Simulation summary

C₇H₇NO₆Sr [P-1, No. 2], N vacancy (V_{N}); r2SCAN+rVV10 with HSE06 band edges; unpaired electrons (charge +1) 2
Ti₃Ir₂Ge₃ (titanium iridium germanide) [P-62m, No. 189], 193Ir Mössbauer spectrum; DFT (r2SCAN); quadrupole splitting (Ir) 1.50 mm/s; field gradient Vzz (Ir) 9.68 ×10²¹ V/m²; field gradient's asymmetry (Ir) 0.09
FeZr₂S₄ (iron zirconium sulfide) [Cm, No. 8]; DFT (r2SCAN); vibrational free energy (298 K) 4 meV/atom
intermetallic Sr₂AuGa₃Al₄ [P-4m2, No. 115]; DFT (r2SCAN); quadrupole coupling size (Au) 253 MHz; highest NQR line (Au) 126 MHz
BaSrOTe [P4/nmm, No. 129]; r2SCAN+SOC; undoped carriers of each sign (900 K) 1.1e+15 per cm³
AuP₂O₆ [C2/c, No. 15]; DFT (r2SCAN); field gradient Vzz (Au) 14.7 ×10²¹ V/m²; field gradient's asymmetry (Au) 0.10; quadrupole coupling size (Au) 195 MHz; highest NQR line (Au) 97.7 MHz
Cs₂AuCl₅ (cesium gold chloride) [I4mm, No. 107], 197Au Mössbauer spectrum; r2SCAN+rVV10; quadrupole splitting (Au) -1.17 mm/s; field gradient Vzz (Au) -11.0 ×10²¹ V/m²; field gradient's asymmetry (Au) 0.00
KMgH₃(100) covered by cubic PbTiO₃(100); r2SCAN+rVV10 with HSE06 band edges; valence offset (film less substrate) -0.50 eV; conduction offset (film less substrate) -1.42 eV
TeSe₂ [C2, No. 5]; r2SCAN+rVV10; rms displacement at 298 K (Te, a) 0.125 Å; rms displacement at 298 K (Te, b) 0.121 Å; rms displacement at 298 K (Te, c) 0.099 Å; rms displacement at 298 K (Se, a) 0.139 Å; rms displacement at 298 K (Se, b) 0.122 Å; rms displacement at 298 K (Se, c) 0.100 Å
Ca2Pt6GaB [R-3m]; DFT (r2SCAN); field gradient Vzz (Pt) -24.5 ×10²¹ V/m²; field gradient's asymmetry (Pt) 0.04
VNi2Zn [Fm-3m]; DFT (r2SCAN) (remark: elastically unstable); elastic constant (C11) 188 GPa; elastic constant (C12) 194 GPa; elastic constant (C44) 124 GPa
intermetallic Ti₅Fe₄Ir [P4/mmm, No. 123]; r2SCAN+SOC; magnetic anisotropy constant 0.63 MJ/m³; magnetic anisotropy energy 0.14 meV per magnetic atom